First-principles data

compound & space group & functional & D(E$_F$) [per eV per atom] \\
\hline
Co$_3$FeN$_4$ & I-42m & r²SCAN & 0.48 \\